Relaxed structures from a DFT study of HfCp(NMe2)3 adsorbed on hydroxylated β-Ga2O3(010), with 5.8 terminal OH and 5.8 bridging OH per nm²

They can include metastable forms and reference structures, such as a clean host or a free molecule. Learned potentials proposed many of the starting structures, and made any amorphous part.

A slab (C11Ga48H55HfN3O88), relaxed in r2SCAN+rVV10 with the first 64 atoms held:
206
Lattice="11.595 0 0 -2.9132 11.8541 0 0 0 36" pbc="T T F"
H 0.086 2.013 5
H 5.877 2.017 5.003
H 3.481 5.823 5.08
H 9.279 5.826 5.08
H 0.776 6.104 5.14
H 6.575 6.106 5.142
H 3.143 9.469 5.338
H 8.938 9.467 5.337
O 2.661 6.245 5.365
O 8.458 6.245 5.366
O -0.102 5.953 5.536
O 5.697 5.956 5.538
O 2.764 10.25 5.752
O 8.56 10.249 5.751
O -0.211 1.915 5.909
O 5.583 1.913 5.912
H -0.789 7.461 6.334
H 5.008 7.463 6.335
H 4.661 0.448 6.402
H 10.461 0.448 6.402
H -1.98 11.414 6.382
H 3.818 11.414 6.382
H 4.384 3.201 6.571
H 10.173 3.206 6.567
Ga 0.117 4.928 7.009
Ga 5.914 4.929 7.009
Ga 2.827 6.977 6.999
Ga 8.624 6.977 7
O 1.466 0.061 7.066
O 7.263 0.061 7.067
O -1.32 7.886 7.054
O 4.476 7.888 7.054
O 1.3 11.826 7.138
O 7.098 11.827 7.137
O 1.547 3.789 7.156
O 7.344 3.789 7.156
O 4.306 3.982 7.152
O 10.102 3.982 7.155
O 1.374 8.075 7.207
O 7.172 8.075 7.207
Ga 1.709 9.922 7.244
Ga 7.506 9.922 7.244
Ga 1.116 1.959 7.26
Ga 6.912 1.959 7.261
Ga 2.921 4.041 8.534
Ga 8.717 4.042 8.535
Ga 4.236 1.048 8.644
Ga 10.034 1.049 8.644
O 2.686 2.036 8.598
O 8.483 2.036 8.598
O 0.06 5.902 8.586
O 5.857 5.903 8.587
O 2.857 5.961 8.554
O 8.654 5.961 8.554
Ga -0.029 7.827 8.558
Ga 5.768 7.827 8.558
O 0.17 9.835 8.603
O 5.967 9.835 8.604
Ga -1.381 10.825 8.586
Ga 4.416 10.825 8.587
O 2.834 9.941 8.747
O 8.632 9.941 8.747
O 0.025 1.931 8.768
O 5.823 1.93 8.769
O 9.949 3.975 10.044
O -1.293 7.884 10.036
O 4.504 7.879 10.04
O 1.547 3.844 10.141
O 7.336 3.849 10.134
O 4.156 3.98 10.056
Ga -0.031 4.832 10.066
Ga 5.763 4.857 10.097
Ga 2.902 6.994 10.078
Ga 8.692 7.009 10.065
O 1.332 8.008 10.143
O 7.127 8.018 10.129
O 4.275 0.044 10.184
O 10.068 0.051 10.186
Ga 1.328 1.877 10.22
Ga 7.123 1.874 10.215
Ga 1.547 9.986 10.207
Ga 7.344 9.993 10.211
O -1.394 11.821 10.154
O 4.387 11.821 10.151
Ga 8.77 4.05 11.55
Ga 3.021 4.035 11.591
O 0.045 5.897 11.569
O 2.814 5.946 11.595
O 5.835 5.903 11.602
O 8.617 5.963 11.58
Ga -0.131 7.814 11.559
Ga 5.673 7.817 11.571
O 0.091 9.8 11.648
O 5.884 9.813 11.636
Ga 4.348 1.051 11.726
Ga 10.148 1.064 11.729
O 0.175 1.914 11.748
O 5.958 1.92 11.75
O 2.783 2.06 11.667
O 8.565 2.059 11.657
O 2.7 9.945 11.742
O 8.506 9.962 11.739
Ga -1.476 10.819 11.707
Ga 4.315 10.81 11.697
O 10.082 3.982 12.985
O -1.418 7.86 13.008
O 4.357 7.888 13.002
O 4.317 4 13.061
Ga 0.073 4.872 13.076
Ga 2.806 6.946 13.135
Ga 8.579 6.981 13.11
O 7.056 7.993 13.096
Ga 7.197 1.911 13.229
O 1.634 3.899 13.189
O 7.415 3.916 13.176
Ga 5.872 4.99 13.216
O 1.246 7.938 13.168
Ga 1.439 9.943 13.22
Ga 7.23 9.947 13.223
O 4.365 11.824 13.247
O 4.281 0.022 13.252
O 10.06 0.023 13.251
Ga 1.424 1.899 13.259
O -1.426 11.83 13.265
Ga 8.957 3.996 14.471
Ga -0.301 7.847 14.513
Ga 5.46 7.788 14.536
O 8.559 2.147 14.623
O 2.819 2.157 14.626
Ga 3.206 4.016 14.561
O 0.08 5.944 14.594
O 8.691 5.908 14.633
O 0.04 9.695 14.585
O 5.833 9.66 14.618
O 0.039 1.952 14.662
O 2.85 5.882 14.674
O 5.921 6.02 14.679
O 8.532 9.893 14.746
Ga 4.228 1.014 14.809
Ga 10.009 1.034 14.796
O 5.881 1.956 14.8
O 2.733 9.877 14.766
Ga -1.41 10.797 14.799
Ga 4.395 10.772 14.767
H -0.072 2.77 15.184
H -0.391 5.479 15.321
H 3.413 6.414 15.338
H 9.224 6.411 15.314
H 6.457 1.483 15.447
H 2.18 10.355 15.439
H 7.991 10.292 15.465
O 10.272 4.016 15.828
H 5.011 3.409 15.917
O -1.341 7.526 16.026
O 4.231 7.614 15.965
H 3.602 8.345 15.996
O 4.273 3.995 16.153
O 10.179 0.024 16.291
H 1.157 4.449 16.286
O 1.505 11.777 16.253
O 4.361 11.837 16.261
H 5.914 5.625 16.399
H -1.74 8.314 16.404
O -1.244 11.533 16.439
H 0.624 11.603 16.63
H 0.853 0.113 16.716
H 9.994 3.803 16.722
H 1.584 6.819 16.708
H 6.391 11.741 16.684
H 3.552 11.646 16.76
H 7.121 3.723 16.92
H 8.205 5.138 16.883
H 7.263 7.317 16.852
C 1.326 4.302 17.365
C 7.369 4.67 17.407
N 6.205 5.575 17.401
H 1.602 3.258 17.514
H 3.156 1.689 17.73
C 1.853 6.583 17.747
C 6.67 6.949 17.699
H 5.822 1.849 17.796
H 0.353 4.479 17.848
N 2.328 5.214 17.858
H 5.815 7.598 17.86
H 2.619 7.288 18.069
Hf 4.224 4.653 18.327
H 7.682 4.458 18.431
H 0.948 6.738 18.352
C 3.74 2.153 18.51
C 5.147 2.254 18.536
H 7.309 6.952 18.58
C 3.237 2.792 19.668
C 5.516 2.936 19.721
N 4.413 6.115 19.788
H 2.196 2.899 19.935
H 6.523 3.165 20.038
H 6.477 5.738 20.046
H 2.358 6.411 20.154
C 4.337 3.266 20.421
C 5.645 6.25 20.534
C 3.325 6.606 20.611
H 5.939 7.302 20.671
H 3.409 7.688 20.791
H 4.281 3.799 21.358
H 5.551 5.812 21.543
H 3.327 6.121 21.603

A slab (C11Ga48H55HfN3O88), relaxed in r2SCAN+rVV10 with the first 64 atoms held:
206
Lattice="11.595 0 0 -2.9132 11.8541 0 0 0 36" pbc="T T F"
H 0.086 2.013 5
H 5.877 2.017 5.003
H 3.481 5.823 5.08
H 9.279 5.826 5.08
H 0.776 6.104 5.14
H 6.575 6.106 5.142
H 3.143 9.469 5.338
H 8.938 9.467 5.337
O 2.661 6.245 5.365
O 8.458 6.245 5.366
O -0.102 5.953 5.536
O 5.697 5.956 5.538
O 2.764 10.25 5.752
O 8.56 10.249 5.751
O -0.211 1.915 5.909
O 5.583 1.913 5.912
H -0.789 7.461 6.334
H 5.008 7.463 6.335
H 4.661 0.448 6.402
H 10.461 0.448 6.402
H -1.98 11.414 6.382
H 3.818 11.414 6.382
H 4.384 3.201 6.571
H 10.173 3.206 6.567
Ga 0.117 4.928 7.009
Ga 5.914 4.929 7.009
Ga 2.827 6.977 6.999
Ga 8.624 6.977 7
O 1.466 0.061 7.066
O 7.263 0.061 7.067
O -1.32 7.886 7.054
O 4.476 7.888 7.054
O 1.3 11.826 7.138
O 7.098 11.827 7.137
O 1.547 3.789 7.156
O 7.344 3.789 7.156
O 4.306 3.982 7.152
O 10.102 3.982 7.155
O 1.374 8.075 7.207
O 7.172 8.075 7.207
Ga 1.709 9.922 7.244
Ga 7.506 9.922 7.244
Ga 1.116 1.959 7.26
Ga 6.912 1.959 7.261
Ga 2.921 4.041 8.534
Ga 8.717 4.042 8.535
Ga 4.236 1.048 8.644
Ga 10.034 1.049 8.644
O 2.686 2.036 8.598
O 8.483 2.036 8.598
O 0.06 5.902 8.586
O 5.857 5.903 8.587
O 2.857 5.961 8.554
O 8.654 5.961 8.554
Ga -0.029 7.827 8.558
Ga 5.768 7.827 8.558
O 0.17 9.835 8.603
O 5.967 9.835 8.604
Ga -1.381 10.825 8.586
Ga 4.416 10.825 8.587
O 2.834 9.941 8.747
O 8.632 9.941 8.747
O 0.025 1.931 8.768
O 5.823 1.93 8.769
O 9.95 3.981 10.044
O -1.293 7.885 10.037
O 4.508 7.874 10.042
O 1.542 3.849 10.148
O 7.337 3.851 10.13
O 4.147 3.977 10.07
Ga -0.033 4.849 10.092
Ga 5.759 4.843 10.081
Ga 2.893 7.004 10.06
Ga 8.702 7.004 10.069
O 1.329 8.015 10.121
O 7.127 8.007 10.144
O 4.395 11.823 10.148
O 10.07 0.049 10.187
O 4.274 0.051 10.187
Ga 1.326 1.879 10.225
Ga 7.122 1.879 10.213
Ga 1.539 9.991 10.202
Ga 7.346 9.992 10.208
O -1.405 11.824 10.153
O 8.571 2.06 11.649
Ga 2.979 4.043 11.598
Ga 8.795 4.053 11.563
O 0.047 5.904 11.591
O 5.824 5.876 11.612
O 2.836 5.96 11.578
O 8.593 5.962 11.581
Ga -0.129 7.816 11.567
Ga 5.682 7.802 11.559
O 0.077 9.82 11.628
O 5.899 9.795 11.637
Ga 4.34 1.061 11.73
Ga 10.15 1.067 11.727
O 5.949 1.944 11.741
O 2.768 2.065 11.677
O 2.707 9.937 11.724
O 8.502 9.948 11.743
Ga -1.487 10.83 11.71
Ga 4.321 10.795 11.681
O 0.178 1.904 11.756
O 10.093 4.025 12.991
O -1.437 7.862 13.007
O 4.416 7.891 13.019
O 4.238 3.985 13.112
Ga 5.844 4.831 13.123
Ga 8.603 6.932 13.137
Ga 2.806 7.046 13.056
O 1.241 7.978 13.06
O 10.068 0.038 13.249
Ga 7.226 1.901 13.207
O 1.594 3.919 13.23
O 7.428 3.898 13.159
Ga 0.057 4.996 13.2
O 7.05 7.939 13.184
Ga 1.414 9.936 13.197
Ga 7.239 9.973 13.216
O 4.366 11.825 13.216
O 4.274 0.016 13.25
Ga 1.392 1.897 13.285
O -1.435 11.813 13.288
Ga 9.021 3.978 14.522
Ga -0.346 7.767 14.548
Ga 5.563 7.862 14.505
O 2.805 2.14 14.626
O 8.57 2.139 14.625
Ga 3.052 4.042 14.584
O 5.848 5.907 14.644
O 2.861 6.013 14.573
O 0.058 9.627 14.59
O 5.839 9.735 14.576
O 0.031 1.957 14.708
O 5.886 1.965 14.699
O 8.612 5.867 14.674
O 0.088 5.982 14.715
O 2.75 9.826 14.697
O 8.511 9.893 14.744
Ga 4.365 10.796 14.745
Ga 4.245 1.037 14.795
Ga 10.015 1.02 14.818
Ga -1.391 10.728 14.79
H -0.176 2.805 15.177
H 3.361 6.432 15.295
H 9.137 6.405 15.349
H 6.456 1.644 15.422
H 5.317 5.565 15.38
H 2.196 10.174 15.425
H 7.981 10.344 15.448
H -0.858 4.796 15.777
O 10.271 3.944 15.908
O -1.568 7.628 15.979
O 4.717 7.623 16.134
H 9.472 8.409 16.085
O 4.412 0.037 16.308
O 3.583 4.349 16.335
O 4.339 11.721 16.314
O 7.264 11.817 16.282
H 0.922 5.67 16.506
O -1.233 11.345 16.475
H 5.829 3.48 16.587
H 4.542 8.466 16.562
H 0.606 11.657 16.631
H 3.439 11.689 16.677
H 6.394 11.679 16.683
H 2.138 1.726 16.789
H -2.037 11.775 16.79
H 2.67 7.305 16.911
H 0.996 7.921 16.955
C 1.721 7.257 17.438
N 1.2 5.871 17.479
H 0.058 3.13 17.643
C 6.032 3.128 17.594
H 5.685 2.096 17.669
C 2.012 2.101 17.791
H 7.11 3.152 17.791
H -0.691 6.712 17.922
C 0.924 2.876 18.24
Hf 2.92 4.366 18.155
H -0.582 4.973 18.21
C -0.044 5.912 18.288
H 4.682 6.785 18.299
H 5.599 4.923 18.393
H 1.871 7.601 18.461
N 5.288 3.966 18.55
H 3.868 1.446 18.808
C 2.935 1.988 18.854
H 0.227 6.1 19.328
C 4.35 6.799 19.343
H 3.967 7.815 19.526
C 1.165 3.228 19.596
N 3.344 5.789 19.61
C 5.666 3.63 19.933
C 2.405 2.679 19.976
H 5.234 6.682 19.995
H 5.399 2.592 20.131
H 6.744 3.741 20.087
H 0.511 3.815 20.222
H 5.124 4.274 20.623
H 2.876 2.78 20.942
C 2.834 5.961 20.951
H 2.35 6.943 21.078
H 2.101 5.195 21.201
H 3.64 5.915 21.704

A slab (C11Ga48H55HfN3O88), relaxed in r2SCAN+rVV10 with the first 64 atoms held:
206
Lattice="11.595 0 0 -2.9132 11.8541 0 0 0 36" pbc="T T F"
H 0.086 2.013 5
H 5.877 2.017 5.003
H 3.481 5.823 5.08
H 9.279 5.826 5.08
H 0.776 6.104 5.14
H 6.575 6.106 5.142
H 3.143 9.469 5.338
H 8.938 9.467 5.337
O 2.661 6.245 5.365
O 8.458 6.245 5.366
O -0.102 5.953 5.536
O 5.697 5.956 5.538
O 2.764 10.25 5.752
O 8.56 10.249 5.751
O -0.211 1.915 5.909
O 5.583 1.913 5.912
H -0.789 7.461 6.334
H 5.008 7.463 6.335
H 4.661 0.448 6.402
H 10.461 0.448 6.402
H -1.98 11.414 6.382
H 3.818 11.414 6.382
H 4.384 3.201 6.571
H 10.173 3.206 6.567
Ga 0.117 4.928 7.009
Ga 5.914 4.929 7.009
Ga 2.827 6.977 6.999
Ga 8.624 6.977 7
O 1.466 0.061 7.066
O 7.263 0.061 7.067
O -1.32 7.886 7.054
O 4.476 7.888 7.054
O 1.3 11.826 7.138
O 7.098 11.827 7.137
O 1.547 3.789 7.156
O 7.344 3.789 7.156
O 4.306 3.982 7.152
O 10.102 3.982 7.155
O 1.374 8.075 7.207
O 7.172 8.075 7.207
Ga 1.709 9.922 7.244
Ga 7.506 9.922 7.244
Ga 1.116 1.959 7.26
Ga 6.912 1.959 7.261
Ga 2.921 4.041 8.534
Ga 8.717 4.042 8.535
Ga 4.236 1.048 8.644
Ga 10.034 1.049 8.644
O 2.686 2.036 8.598
O 8.483 2.036 8.598
O 0.06 5.902 8.586
O 5.857 5.903 8.587
O 2.857 5.961 8.554
O 8.654 5.961 8.554
Ga -0.029 7.827 8.558
Ga 5.768 7.827 8.558
O 0.17 9.835 8.603
O 5.967 9.835 8.604
Ga -1.381 10.825 8.586
Ga 4.416 10.825 8.587
O 2.834 9.941 8.747
O 8.632 9.941 8.747
O 0.025 1.931 8.768
O 5.823 1.93 8.769
O -1.294 7.882 10.037
O 4.506 7.88 10.036
O 1.546 3.846 10.143
O 7.337 3.853 10.133
O 4.158 3.978 10.059
O 9.946 3.98 10.053
Ga -0.032 4.834 10.069
Ga 5.764 4.86 10.102
Ga 2.902 7 10.066
Ga 8.693 7.006 10.068
O 1.33 8.009 10.141
O 7.126 8.013 10.13
O 4.271 0.043 10.181
O 10.07 0.054 10.189
Ga 1.326 1.88 10.22
Ga 7.123 1.877 10.215
Ga 1.545 9.986 10.204
Ga 7.342 9.995 10.21
O -1.398 11.823 10.153
O 4.387 11.822 10.151
Ga 3.025 4.037 11.593
Ga 8.764 4.057 11.562
O 0.047 5.899 11.574
O 2.814 5.946 11.578
O 5.821 5.894 11.617
O 8.611 5.968 11.587
Ga -0.136 7.814 11.563
Ga 5.679 7.813 11.565
O 0.083 9.799 11.643
O 5.89 9.815 11.63
Ga 4.348 1.058 11.715
Ga 10.144 1.066 11.733
O 5.955 1.931 11.743
O 2.779 2.065 11.664
O 8.565 2.066 11.661
O 2.697 9.943 11.736
O 8.503 9.953 11.738
Ga -1.483 10.817 11.702
Ga 4.315 10.805 11.695
O 0.172 1.919 11.751
O 10.073 4.004 13.008
O -1.42 7.84 13.02
O 4.358 7.925 12.976
O 4.289 3.998 13.099
Ga 0.064 4.89 13.092
Ga 2.81 6.982 13.088
Ga 8.572 6.972 13.127
O 7.046 7.982 13.107
O 4.276 0.02 13.232
Ga 7.197 1.918 13.227
O 1.617 3.902 13.204
O 7.411 3.929 13.181
Ga 5.853 4.979 13.241
O 1.237 7.947 13.156
Ga 1.429 9.948 13.212
Ga 7.225 9.951 13.221
O 4.372 11.827 13.238
O 10.066 0.031 13.257
Ga 1.418 1.887 13.256
O -1.435 11.822 13.261
Ga 8.954 4.005 14.5
Ga -0.304 7.844 14.525
Ga 5.451 7.801 14.52
O 2.813 2.134 14.602
O 8.563 2.158 14.626
Ga 3.116 4.037 14.558
O 0.103 5.942 14.625
O 2.872 5.936 14.617
O 0.039 9.693 14.584
O 5.833 9.672 14.606
O 0.034 1.959 14.668
O 5.885 1.962 14.745
O 8.649 5.912 14.669
O 5.83 6.013 14.705
O 8.528 9.882 14.735
Ga 4.251 1.032 14.775
Ga 10.005 1.039 14.808
O 2.725 9.903 14.76
Ga -1.417 10.788 14.793
Ga 4.399 10.79 14.769
H -0.039 2.75 15.231
H -0.389 5.469 15.338
H 9.183 6.416 15.348
H 3.418 6.487 15.276
H 6.453 1.578 15.446
H 2.172 10.38 15.432
H 7.988 10.273 15.458
H 3.537 8.435 15.836
O 10.265 4.04 15.878
O 4.175 7.713 15.925
O -1.348 7.526 16.03
O 1.478 11.811 16.242
O 10.185 0.016 16.292
O 4.382 11.817 16.281
O 3.496 3.967 16.423
H -1.712 8.315 16.441
O -1.272 11.508 16.442
H 5.286 5.66 16.455
H 1.826 6.45 16.55
H 0.581 11.636 16.584
H 0.812 0.071 16.71
H 3.154 3.095 16.66
H 7.338 4.639 16.673
H 6.4 11.739 16.695
H 9.928 4.083 16.777
H 3.547 11.685 16.75
H 6 3.491 16.856
H 7.09 6.877 17.066
C 6.499 4.343 17.315
N 5.559 5.474 17.433
C 1.811 6.281 17.613
H 0.548 4.467 17.759
C 6.333 6.667 17.831
H 5.674 7.527 17.915
H 4.243 1.39 18.022
H 6.88 4.077 18.303
C 1.127 5.232 18.256
H 3.122 7.89 18.413
H 1.804 1.289 18.482
Hf 3.602 4.808 18.611
C 2.495 7.031 18.601
H 5.172 2.669 18.825
H 6.836 6.479 18.778
C 4.264 2.056 18.894
N 3.073 2.891 18.995
C 1.906 2.076 19.242
H 0.999 2.677 19.235
C 1.374 5.335 19.648
H 4.391 1.43 19.788
C 2.206 6.454 19.862
H 5.062 7.081 20.088
H 1.974 1.571 20.217
N 4.766 4.999 20.326
H 1.013 4.667 20.416
C 5.224 6.284 20.814
H 2.577 6.789 20.817
H 4.445 3.081 21.14
H 6.297 6.276 21.063
C 4.859 4.046 21.415
H 5.902 3.897 21.735
H 4.693 6.571 21.738
H 4.307 4.403 22.301

A slab (Ga48H32O88), relaxed in r2SCAN+rVV10 with the first 64 atoms held:
168
Lattice="11.595 0 0 -2.9132 11.8541 0 0 0 29" pbc="T T F"
H 0.086 2.013 5
H 5.877 2.017 5.003
H 3.481 5.823 5.08
H 9.279 5.826 5.08
H 0.776 6.104 5.14
H 6.575 6.106 5.142
H 3.143 9.469 5.338
H 8.938 9.467 5.337
O 2.661 6.245 5.365
O 8.458 6.245 5.366
O -0.102 5.953 5.536
O 5.697 5.956 5.538
O 2.764 10.25 5.752
O 8.56 10.249 5.751
O -0.211 1.915 5.909
O 5.583 1.913 5.912
H -0.789 7.461 6.334
H 5.008 7.463 6.335
H 4.661 0.448 6.402
H 10.461 0.448 6.402
H -1.98 11.414 6.382
H 3.818 11.414 6.382
H 4.384 3.201 6.571
H 10.173 3.206 6.567
Ga 0.117 4.928 7.009
Ga 5.914 4.929 7.009
Ga 2.827 6.977 6.999
Ga 8.624 6.977 7
O 1.466 0.061 7.066
O 7.263 0.061 7.067
O -1.32 7.886 7.054
O 4.476 7.888 7.054
O 1.3 11.826 7.138
O 7.098 11.827 7.137
O 1.547 3.789 7.156
O 7.344 3.789 7.156
O 4.306 3.982 7.152
O 10.102 3.982 7.155
O 1.374 8.075 7.207
O 7.172 8.075 7.207
Ga 1.709 9.922 7.244
Ga 7.506 9.922 7.244
Ga 1.116 1.959 7.26
Ga 6.912 1.959 7.261
Ga 2.921 4.041 8.534
Ga 8.717 4.042 8.535
Ga 4.236 1.048 8.644
Ga 10.034 1.049 8.644
O 2.686 2.036 8.598
O 8.483 2.036 8.598
O 0.06 5.902 8.586
O 5.857 5.903 8.587
O 2.857 5.961 8.554
O 8.654 5.961 8.554
Ga -0.029 7.827 8.558
Ga 5.768 7.827 8.558
O 0.17 9.835 8.603
O 5.967 9.835 8.604
Ga -1.381 10.825 8.586
Ga 4.416 10.825 8.587
O 2.834 9.941 8.747
O 8.632 9.941 8.747
O 0.025 1.931 8.768
O 5.823 1.93 8.769
O 9.945 3.98 10.048
O -1.29 7.884 10.04
O 4.509 7.877 10.043
O 1.539 3.849 10.138
O 7.338 3.847 10.13
O 4.149 3.982 10.052
Ga -0.039 4.84 10.072
Ga 5.763 4.841 10.075
Ga 2.898 7.008 10.062
Ga 8.7 7.004 10.071
O 1.331 8.017 10.135
O 7.131 8.01 10.139
O 10.077 0.046 10.189
O 4.273 0.052 10.19
Ga 1.326 1.873 10.225
Ga 7.127 1.869 10.215
Ga 1.546 9.996 10.21
Ga 7.35 9.99 10.217
O -1.405 11.818 10.156
O 4.397 11.814 10.155
O 8.576 2.053 11.649
Ga 2.982 4.046 11.567
Ga 8.777 4.046 11.565
O 0.048 5.904 11.572
O 5.846 5.889 11.589
O 2.809 5.962 11.579
O 8.611 5.963 11.585
Ga -0.121 7.822 11.564
Ga 5.686 7.806 11.563
O 0.085 9.811 11.644
O 5.897 9.787 11.649
Ga 4.346 1.071 11.732
Ga 10.154 1.056 11.738
O 0.17 1.927 11.75
O 5.964 1.932 11.743
O 2.772 2.072 11.664
O 2.707 9.943 11.738
Ga -1.484 10.821 11.714
Ga 4.327 10.797 11.701
O 8.508 9.932 11.752
O 4.272 4.035 13.023
O 10.083 4.016 12.998
O -1.413 7.82 13.018
O 4.394 7.842 13.013
Ga 0.059 4.902 13.103
Ga 5.889 4.868 13.113
Ga 8.594 6.934 13.142
Ga 2.797 6.996 13.089
O 1.249 7.982 13.134
Ga 7.232 1.884 13.223
O 1.623 3.922 13.206
O 7.454 3.911 13.156
O 7.046 7.931 13.178
Ga 7.246 9.949 13.245
Ga 1.44 9.976 13.224
O 4.376 11.81 13.244
O 4.276 0.049 13.261
O 10.066 0.02 13.256
Ga 1.394 1.904 13.279
O -1.438 11.837 13.263
Ga 3.202 3.992 14.537
Ga 9.029 3.975 14.548
Ga 5.497 7.827 14.533
Ga -0.327 7.877 14.53
O 5.847 2.025 14.627
O 8.571 2.139 14.611
O 2.8 2.157 14.619
O 5.884 5.927 14.641
O 0.176 5.984 14.63
O 0.036 9.709 14.579
O 5.833 9.674 14.595
O 0.014 1.962 14.669
O 8.69 5.877 14.681
O 2.76 5.953 14.675
O 2.737 9.883 14.738
Ga 10.004 1.012 14.831
Ga 4.244 1.056 14.825
O 8.542 9.902 14.758
Ga -1.406 10.823 14.815
Ga 4.393 10.794 14.795
H 1.129 5.947 14.892
H -0.137 2.77 15.215
H 3.337 6.477 15.336
H 5.392 5.439 15.354
H 9.211 6.403 15.362
H 2.204 10.319 15.446
H 6.308 2.127 15.47
H 8.001 10.332 15.47
O 10.227 3.838 15.949
O 4.358 4.164 15.977
O -1.373 7.531 16.018
O 4.362 7.508 15.983
H -1.038 4.697 16.235
O 4.488 0.013 16.282
H 3.944 8.295 16.343
O 7.293 11.788 16.263
H -1.814 8.303 16.384
O -1.183 11.564 16.436
O 4.488 11.623 16.39
H 0.949 0.195 16.727
H 0.7 11.722 16.688
H 6.434 11.668 16.7
H 3.603 11.79 16.743
H 3.956 4.434 16.807
